First-principles data

According to PBEsol on r2SCAN+rVV10 geometries, a metal-ferroelectric-metal stack of (111)-oriented Pca2_1 Hf$_{0.5}$Zr$_{0.5}$O$_{2}$ and Ir(111) electrodes at zero bias (6 cation planes thick, ordered alloy, fcc Ir strained to fit the film, abrupt single-domain model, polarization counted from cubic fluorite, with 1 O removed for each outermost cation at its top interface, polarized toward the top interface) (remark: the same calculation in HSE06 missed its lab check) has an electron Schottky barrier height with polarization pointing away from the interface of 1.71 eV, a Schottky barrier for electrons Φ$_{Bn}$ (P toward the contact) of 1.14 eV, a φ$_{Bp}$ at the interface where P points from the electrode into the film of 2.27 eV and a Schottky barrier for holes Φ$_{Bp}$ (P toward the contact) of 2.84 eV. At the TASK on r2SCAN+rVV10 geometries level, a shorted capacitor of polar (Pca21) Hf0.5Zr0.5O2 (001) between Ti-ended TiN(111) electrodes (8 cation planes thick, ordered alloy, rock-salt TiN strained to fit the film, single domain, polarization counted from cubic fluorite, with Al in place of all the outermost cations and 1/2 O removed for each outermost cation at its top interface, polarized away from the top interface) (remark: not checked against measurements; the film became distorted at an interface) shows a normal component of the electric field within the film (negative if directed against the polarisation) of -7.0 MV/cm. According to r2SCAN on HSE06 geometries, a fluorine substitutional on oxygen next to a calcium substitutional on gallium in β-gallia (charge +1, spin 1/2, on the O site with 3 Ga at a mean 1.91 Å and the Ga site with 6 O at a mean 2.00 Å, about C1 symmetry, nucleus: Ga with 6 O at 1.94 to 2.08 Å, 4.4 Å from the atom with the most spin) (remark: the isotropic part lacks core polarization; in a test radical the isotropic part was over 25% off the all-electron value) has a Fermi contact term for ⁶⁹Ga of -15.3 MHz and an anisotropic part (A∥ − a$_{iso}$)/2 of the ⁶⁹Ga hyperfine interaction of 0.85 MHz. At the r2SCAN ΔSCF level, the copper interstitial next to a zirconium substitutional on hafnium in monoclinic hafnium dioxide [P2$_{1}$/c] (charge +3, atom: Zr with 7 O at 2.04 to 2.32 Å, part of the defect) (remark: such values missed their lab check, which had only other elements) shows a Zr 3d core-level binding energy shift relative to substitutional Zr on the Hf site in charge state 0 of 0.74 eV, an initial-state term of ΔE$_{B}$(Zr 3d) (reference: Zr on the Hf site, defect charge 0) of 0.74 eV and a final-state contribution to the Zr 3d core-level shift relative to Zr on the Hf site in charge state 0 of 0.00 eV.